Formula & Space group & System & Functional & Remark & Result \\
\hline
Ta(OEt)5 adsorbed on hydroxylated α-Al2O3(0001), with 15.3 bridging OH per nm² & - & coverage 0.73 per nm², intact & r²SCAN+rVV10 & - & surface preparation energy (distortion to the adsorption geometry) 0.69 eV; adsorbate distortion energy 1.30 eV; adsorbate-surface interaction energy E$_{int}$ at the adsorbed geometry -4.01 eV; nonlocal correlation contribution to the adsorption energy (dispersion) -0.99 eV \\
CuAl2 & I4/mcm & H migration by the interstitial mechanism, no tunneling, in the slowest direction, within the (001) plane & r²SCAN+rVV10 + harmonic transition-state theory on rescaled r²SCAN geometries and vibrations & not checked against measurements; in at least one functional the barrier is too small to resolve; rough, as the barrier is comparable to kT & log₁₀ D (D in m²/s) at 100 °C -13.0; log₁₀ D (D in m²/s) at 400 °C -10.1; log₁₀ D (D in m²/s) at 800 °C -8.8; effective activation energy of diffusivity, −k$_{B}$ d(ln D)/d(1/T), at 400 °C 0.48 eV; log10 of the diffusion pre-exponential factor D$_{0}$ (m²/s) at 400 °C -6.5 \\
interstitial Ge in amorphous Al$_{2}$O$_{3}$ & - & Fermi level at the middle of the band gap & DD-PBE0 on r²SCAN geometries & not checked against measurements; a learned potential made the glass & stable charge state q 2 e \\
OC(O)CFO* dissociation to CFC(O)O* + O* at the (111) surface of copper & - & - & harmonic transition-state theory on rev-vdW-DF2 & this method missed its lab check on barriers & log10 of the rate constant of the forward reaction in s⁻¹ at 200 °C -13.0; log10 of the rate constant of the forward reaction in s⁻¹ at 300 °C -8.7; log10 of the rate constant of the forward reaction in s⁻¹ at 400 °C -5.7; base-10 logarithm of the per-site reverse rate constant in s⁻¹ at 300 °C and unit coverages 7.7 \\
a-Si$_{3}$N$_{4}$ with 4.3 F/nm² and 4.3 NH/nm² & - & reaction aniline → NHPh* + H* (by N-H scission, opening one of the surface's Si-N bonds), surface cell area 1.16 nm², p = 10 Pa & transition-state theory on ωB97M-V//r²SCAN+rVV10 & r2SCAN+rVV10 missed its lab check on sticking probabilities; its edge-sharing tetrahedra may be unusually reactive; one patch of a glass that a learned potential made; the product can fall back, so it assumes a further step that takes 1 s; the slab has a lower form & log10 of the net rate per site in s⁻¹ at 150 °C, ignoring competing reactions -4.7; log10 of the net rate per site in s⁻¹ at 250 °C, ignoring competing reactions -4.1; log10 of the net rate per site in s⁻¹ at 350 °C, ignoring competing reactions -4.2; log10 of the net rate per site in s⁻¹ at 450 °C, ignoring competing reactions -5.4 \\
clean Si(001)-(2×1) with a subsurface Ge atom under the reaction site & - & reaction GeH4(g) → GeH3* + H* (dissociative adsorption) at the two atoms of one dimer (bare Si and bare Si), 2.36 nm² slab cell & r²SCAN+rVV10 & - & zero-point energy correction to the activation energy from the adsorbed state -0.03 eV; zero-point vibrational contribution to the energy of the activated complex, relative to the separated reactants 0.00 eV; zero-point vibrational contribution to ΔE$_{ads}$ in the pre-reaction state 0.03 eV; ZPE correction to the reaction energy, separated reactants → product 0.06 eV \\
L10 TiGa & P4/mmm & - & PBEsol & not checked against measurements & G/A (ballistic) across (001) 0.644 ×10¹⁵ S/m²; G/A (ballistic) across (100) 0.806 ×10¹⁵ S/m²; G/A (ballistic) across (110) 0.867 ×10¹⁵ S/m²; G/A (ballistic) across (101) 0.780 ×10¹⁵ S/m²; G/A (ballistic) across (111) 0.844 ×10¹⁵ S/m²; average Sharvin conductance per unit area over all plane orientations 0.795 ×10¹⁵ S/m² \\
W substituting for Al at the Σ3 (112)[1-10] symmetric tilt grain boundary in CsCl-type NiAl & - & one solute atom per 0.80 nm² & RPBE & not checked against measurements & impurity segregation energy at the most favourable site with respect to a substitutional lattice site in bulk NiAl (negative = exothermic) -0.11 eV \\
amorphous In2O3 & - & In atom (bonded to 5 O; to 6 O without the defect; 1.93 Å from the defect) at an O vacancy (charge +2; the missing O was bonded to 4 In; nearest metals In at 1.9 Å, In at 2.3 Å, In at 2.6 Å, In at 2.8 Å and In at 3.0 Å) & HSE06 on r²SCAN geometries & such values missed their lab check, which had only other elements; a learned potential made the glass & C_Q(¹¹⁵In) 316 MHz \\
the reaction Ru(Me-amd)2(CO)2* + O* → Ru(CH3NC(CH2)NCH3)(Me-amd)(CO)2* + OH* on Ru(10-11) & - & Me-amd: N,N'-dimethylacetamidinate & harmonic transition-state theory on optB88-vdW//rev-vdW-DF2 & the same calculation in rev-vdW-DF2 missed its lab check on barriers; the barrier may be too low, as DFT didn't follow the whole path & log10 of the forward rate constant in s⁻¹ at 200 °C, per site at unit coverages 1.8; log10 of the forward rate constant in s⁻¹ at 300 °C, per site at unit coverages 3.7; log10 of the forward rate constant in s⁻¹ at 400 °C, per site at unit coverages 5.1; base-10 logarithm of the per-site reverse rate constant in s⁻¹ at 300 °C and unit coverages 6.3 \\
AlN(0001), with NH2 on three in four of the top Al atoms and NH3 on the rest & - & surface N atom (bonded to 2 H and Al; accepting 3 H bonds from N, donating an H bond to N; level with the adsorbate-free surface's top heavy atom) beside reacted HF (split into F (on Al) and H (on N)), coverage 1.00 per nm² & PBEsol ΔSCF on r²SCAN+rVV10 geometries & its lab check passed, but had no case like this; the slab has an unscreened polarization field; the slab's own field lowers the top's lines by roughly 0.55 eV against the substrate's; other products may be lower & N 1s core-electron binding energy (CEBE) from the adsorbate-free substrate's vacuum level on a scale anchored to one measured line 401.29 eV; N 1s core-level shift with respect to the substrate line 0.44 eV \\
otherwise H-covered Si(001)-2×1 & - & band of the Si-Si stretch of SiH2 bonded to two Si (mixed with the Si-Si stretch of SiH3 bonded to Si; motion of the slab's own bonds; one mode per cell) at the reacting site after the step Si2H6(g) → Si2H5* + H* (at the two atoms of one dimer (bare Si and bare Si)), 2.4 nm² cell & PBEsol & not checked against measurements; the product may have lower forms & absolute IR intensity A per cell (E-field perpendicular to the surface) 0.0 km/mol \\
zinc-blende aluminium arsenide & - & substitutional Te impurity at the As site (Te$_{As}$) & DD-RSH-CAM + a hydrogenic model with r²SCAN's band mass & this method missed its lab check & (+1/0) donor level above the valence band 2.19 eV; donor ionization energy (+1/0) 0.04 eV \\
O_i defect in amorphous In-Ga-Zn oxide, cation ratio In:Ga:Zn = 1:3:6 & - & site where the 0 charge state forms a peroxide anion, one O coordinated to three Zn at 1.92, 1.95 and 2.24 Å, the other to two Zn at 1.98 and 2.10 Å & HSE06 & a learned potential made the glass; not checked against measurements, and a related check on crystals missed; a single hole may be bound too weakly; one site in one model; includes a lasting rearrangement of the glass & (0/-1) acceptor level below the conduction band 0.64 eV; (-1/-2) double acceptor level below the conduction band 1.56 eV; acceptor ionization energy (0/-1) 2.23 eV; (-1/-2) double acceptor level above the valence band 1.31 eV \\
clean (100)-oriented TiN surface & - & reaction [C2H5S]* + Ru(tmm)(CO)3 → [C2H5S]Ru(tmm)(CO)2* + CO (Ru(tmm)(CO)3 = tricarbonyl(trimethylenemethane)ruthenium) at a full inhibitor layer of ethanethiol (bound by EtSH → C2H5S* + ½ H2; 5.0 per nm²), lateral cell area: 1.78 nm² & optB88-vdW//r²SCAN+rVV10 & not checked against measurements; an unconfirmed saddle; its electronic state is in doubt; other bonds change too & energy barrier with respect to the adsorbed state 2.05 eV \\
Al(CH$_{3}$CH(CH$_{3}$)O)I2(ad) → AlI$_{2}$(ad) + CH$_{3}$CH(CH$_{3}$)O(ad) on γ-TiAl(110) (Al termination) & - & - & RPBE//rev-vdW-DF2 & - & activation barrier relative to the adsorbed reactant 0.78 eV; TS energy vs. gas-phase reactant -0.74 eV \\
gas-phase dissociative electron attachment e⁻ + Y(EtCp)3 → Y(EtCp)2⁻ + EtCp & - & - & B2GP-PLYP-D3(BJ)//ωB97X-D3(BJ) & not checked against measurements & thermochemical threshold at 0 K 3.96 eV \\
the Σ17 (530)[001] symmetric tilt grain boundary in bcc Mo & - & - & r2SCAN & - & maximum interstitial hole radius (hole center to nearest nucleus) 2.00 angstrom \\
free-standing monolayer h-BN & - & - & HSE06 & the conduction band edge is a weakly bound state & theoretical E$_{gap}$ 5.67 eV \\
interstitial O atom in the vicinity of the a-HfO$_{2}$/a-In$_{3}$GaZn$_{2}$O$_{8}$ interface & - & 0.9 Å into the amorphous HfO2 from interface 1, bonded to 2 Hf + 1 O at charge +1, bonded to 1 Hf + 1 In + 1 Zn at charge -2 & HSE06 & one site in one model & total spin magnetic moment (q = -1) 1 Bohr magnetons; shortest bond length of the O atom, to Zn, charge state -1 2.063 angstrom; partial charge of the oxygen atom from intrinsic atomic orbitals, charge state -1 -0.70 e; largest Hirshfeld-projected spin on any one atom, an O atom, charge state -1 0.60 Bohr magnetons \\
Al$_{2}$SiO$_{5}$ (amorphous) & - & one H2 molecule, one amorphous cell, at its Al5Si1O6 ring bottleneck, nearest atom 1.75 Å from the center in the gas-free matrix, minimum penetrant–matrix distance H–O 1.90 Å & rev-vdW-DF2 on r²SCAN+rVV10 geometries & not checked against measurements; a learned potential made the glass & permeation activation energy E$_{P}$ (maximum along the most favorable pathway through the glass, measured from the free gas) 1.26 eV \\
non-crystalline Ga-Zn oxide of metal composition Ga:Zn = 2:1 & - & O atom (bonded to 1 Ga and 2 Zn at 1.90 to 1.95 Å), defect-free quenched configuration #2 & HSE06 on r²SCAN geometries & such values missed their lab check; a learned potential made the glass & NQCC C_Q for ¹⁷O 4.19 MHz \\
Ta(N(CH3)2)4 adsorbed on Si-terminated TaSi2(10-12) & - & - & optB88-vdW//rev-vdW-DF2 & the same calculation in rev-vdW-DF2 missed its lab check & formation energy (reference phases: Ta(s), CH$_{4}$(g), NH$_{3}$(g), H$_{2}$(g)) 4.45 eV \\
pair of neutral Y and Xe atoms in vacuum & - & state: lowest found, energy reference: free atoms & scalar-relativistic PBE0 & not checked against measurements & pair interaction energy at an interatomic distance of 2.4 Å 2.349 eV; pair interaction energy at an interatomic distance of 2.6 Å 1.190 eV; pair interaction energy at an interatomic distance of 2.8 Å 0.620 eV; pair interaction energy at an interatomic distance of 3 Å 0.338 eV; pair interaction energy at an interatomic distance of 3.25 Å 0.169 eV; pair interaction energy at an interatomic distance of 3.5 Å 0.086 eV \\
pair of neutral N and Ba atoms in vacuum & - & CM-frame energies, classical scattering off the repulsive wall of the lowest electronic state found & scalar-relativistic r²SCAN & not checked against measurements & σ$_{MT}$(E = 100 eV) 3.06 Å²; σ$_{MT}$(E = 300 eV) 1.83 Å²; σ$_{MT}$(E = 1000 eV) 0.872 Å²; σ$_{MT}$(E = 3000 eV) 0.392 Å² \\
gas-phase electron-impact dissociative ionization ReO(NH$_{2}$) + e⁻ → NH$_{2}$⁺ + ReO + 2e⁻ & - & - & CCSD(T)//ωB97X-D3(BJ) & not checked against measurements; some of this molecule's thresholds have a large triples correction; a ground state's spin is unsure; lacks the spin-orbit correction & thermochemical threshold at 0 K 15.24 eV \\
adsorbed tantalum cluster of 6 atoms on clean TiC(100) & - & lowest-energy geometry found, no chemical reaction with the support & RPBE & the same calculation in r2SCAN+rVV10 missed its lab check; a larger cell may hold a lower, longer shape & E$_{b}$/n relative to isolated adatoms (positive = attractive) 1.08 eV; per-atom energy with the bulk metal as zero 1.37 eV; average energy per atom needed to remove all atoms of the cluster from the surface to vacuum as free atoms 6.10 eV; energy required to break up into separate 4- and 2-atom clusters on the surface 2.04 eV \\
an O vacancy in amorphous In-Ga-Zn oxide (In:Ga:Zn = 4:1:1) & - & 174-atom sample no. 2, Fermi level at the conduction band minimum, against ½O2 & HISS & a learned potential made the glass; not checked against measurements & E$_{form}$ (q = 0, most stable site) 2.79 eV \\
amorphous SiO2 with 4.1 OH per nm² & - & band of the symmetric C-H stretch of CH2 bonded to C and N (mixed with the symmetric C-H stretch of CH3 bonded to N; 2 modes per cell) at the reacting site before the step O-H* + O-Hf(NEtMe)3* → (O)2Hf(NEtMe)2* + HNEtMe (earlier: Hf(NEtMe)4 binds at O-H and loses NEtMe as HNEtMe), 1.5 nm² cell & PBEsol & not checked against measurements; one small patch, and a learned potential made the glass & absolute IR intensity A per cell (E-field perpendicular to the surface) 15 km/mol \\
Pt(111)/wz-Al$_{0.67}$Sc$_{0.33}$N(0001)/Pt(111) heterostructure under short-circuit conditions & - & 8 cation planes thick, ordered alloy with zigzag chains of the rarer cation, fcc Pt strained to fit the film, single domain, with 1 N added for each outermost cation at its top interface, polarized away from the top interface & r²SCAN+rVV10 & not checked against measurements; an interface reacted & P$_{z}$(mid-film structure) − P$_{z}$(layered hexagonal) at zero field 105.7 μC cm⁻²; mid-film electric displacement 105.3 μC cm⁻²; perpendicular strain ε$_{⊥}$ at the centre of the film, measured from bulk with the same in-plane lattice -0.1 % \\
gas-phase reaction CoCp(CO)2 + Si(NH2)4 → Co(NH2)(CO)2 + Si(NH2)3(cyclo[CHCHCHCHCH]) & - & second reactant: a molecular model of an amino group; surface modeled: silicon nitride & PBE0-D3(BJ)//ωB97X-D3(BJ) & not checked against measurements; a ground state's spin is unsure & enthalpy change of the reaction at 298 K 212.8 kJ/mol \\
gaseous BCl3(OMe2)⁺ & - & doublet, cation of: trichloro(dimethyl ether)boron & ωB97X-D3(BJ) & - & widest Cl–B–O angle 114 deg \\